First-principles data

Q: What does r2SCAN+rVV10 give for Cd5Te4Cl2 (R3m, rhombohedral)?
A: The electron effective mass is 0.13 m₀.

Task: estimate the r2SCAN+rVV10 result for Mn4Se3S (P-6m2, hexagonal).
Answer: electron effective mass 0.84 m₀

Task: estimate the DFT-r2SCAN result for Fe7GaN8 (F-43m, cubic).
Answer: electron effective mass 1.78 m₀

Task: estimate the DFT-r2SCAN result for CaSnGeO5 (C2/c, monoclinic).
Answer: electron effective mass 0.36 m₀

Q: What does DFT-r2SCAN give for NaCuSn4Te5 (I-4)?
A: The electron effective mass is 0.27 m₀.

Task: estimate the DFT-r2SCAN result for Ga3AsS2 (P3m1, trigonal).
Answer: electron effective mass 0.20 m₀

Q: What does DFT-r2SCAN give for Na2AgAs (Cmcm, orthorhombic)?
A: The electron effective mass is 0.29 m₀.

Task: estimate the r2SCAN+D4 result for ScTeI (P21/m, monoclinic).
Answer: electron effective mass 1.26 m₀

Task: estimate the DFT-r2SCAN result for 2H-LiTaS2.
Answer: electron effective mass 0.54 m₀

Q: What does r2SCAN+rVV10 give for LaCdAsI2 (R3m, rhombohedral)?
A: The electron effective mass is 1.31 m₀.

Q: What does r2SCAN+rVV10 give for MnI2 (P-3m1)?
A: The electron effective mass is 2.47 m₀.

Q: What does r2SCAN+rVV10 give for monoclinic GeP?
A: The electron effective mass is 0.43 m₀.

Q: What does r2SCAN+D4 give for 2H-WTe2?
A: The electron effective mass is 0.48 m₀.

Q: What does DFT-r2SCAN give for KCuO (Cmcm)?
A: The electron effective mass is 1.18 m₀.

Q: What does DFT-r2SCAN give for KLiO (P63/mmc, hexagonal)?
A: The electron effective mass is 0.46 m₀.

Task: estimate the r2SCAN+rVV10 result for MnGe3Se4 (R3m, rhombohedral).
Answer: electron effective mass 0.28 m₀

Task: estimate the DFT-r2SCAN result for Pb2HgBr6 (R-3, rhombohedral).
Answer: electron effective mass 3.50 m₀

Q: What does DFT-r2SCAN give for GaSbO4 (P21/c, monoclinic)?
A: The electron effective mass is 0.27 m₀.

Q: What does r2SCAN+rVV10 give for CuMg2I5 (Cmcm)?
A: The electron effective mass is 0.61 m₀.

Task: estimate the r2SCAN+rVV10 result for MgZnAs4 (F222, orthorhombic).
Answer: electron effective mass 0.21 m₀

Task: estimate the DFT-r2SCAN result for Zn4AlPS4 (Imm2).
Answer: electron effective mass 0.22 m₀

Q: What does DFT-r2SCAN give for Cu3Ga3Se4Br4 (P-4, tetragonal)?
A: The electron effective mass is 0.23 m₀.

Q: What does DFT-r2SCAN give for HgZnI4 (P21/m, monoclinic)?
A: The electron effective mass is 0.28 m₀.

Task: estimate the r2SCAN+D4 result for Ge4TeSe3 (P3m1).
Answer: electron effective mass 0.32 m₀

Q: What does PBE+D3 give for Ca2BiO2Br3 (Cmcm, orthorhombic)?
A: The electron effective mass is 0.65 m₀.

Q: What does DFT-r2SCAN give for Be2W2BN5 (R3m, rhombohedral)?
A: The electron effective mass is 1.41 m₀.

When CdS (P63mc) is measured, the electron mass is 0.2 m_e (0 K).
Q: What does DFT-r2SCAN give for zinc blende CdS (F-43m, cubic)?
A: The electron effective mass is 0.17 m₀.

Task: estimate the DFT-r2SCAN result for BiInO3 (R3c, rhombohedral).
Answer: electron effective mass 1.13 m₀

Task: estimate the r2SCAN+rVV10 result for Cs2MnGeCl6 (Amm2, orthorhombic).
Answer: electron effective mass 0.74 m₀

Task: estimate the r2SCAN+rVV10 result for PbSb2O6-type SrSb2O6 (P-31m, trigonal).
Answer: electron effective mass 0.42 m₀

Task: estimate the DFT-PBE result for LiLuO2 (I41/amd, tetragonal).
Answer: electron effective mass 0.44 m₀

Task: estimate the DFT-r2SCAN result for BaTeO3 (R3m, rhombohedral).
Answer: electron effective mass 0.64 m₀